Simulation summary

crystal, symmetry, theory, remark, formation energy [eV per atom]
RuIr3O8, #148, GGA-PBEsol, -, -0.9
Cu2CdSnSeSTe2, Cm, PET-OMat-S (machine-learned potential), -, -0.3
AgAuIn2Te4, #42, PBEsol+SOC, doubtful: it includes the strain energy of another functional's geometry, -0.1
Ti5In, #189, GGA-PBEsol, -, -0.1